DFT results

Formula	Symmetry	System	Method	Result
CaF2-type nickel disilicide	-	+1% biaxial strain in the (001) plane	MACE-MPA-0 (machine-learned potential)	strain energy 1.537 meV atom⁻¹; avg. in-plane stress (+ = tension) 1.811 GPa
Hf1 Mo1 Pd1 Ti1	F-43m	-	PBEsol	lowest ω_opt(Γ) (< 0 if imaginary) 162.3 cm⁻¹; λ_ep 0.111; electron mean free path (EMFP) at 300 K 16.68 nm
C1 N2 Nb3 Ru1	Imm2	-	HISS	computed energy gap 0.0 eV
Y2PdAg	P4/mmm	+2% biaxial strain in the (110) plane, other dimensions held	LDA	mean density of states in a window of roughly ±0.2 eV centred on E_F 0.789 states/eV per atom; avg. in-plane stress (+ = tension) 3.696 GPa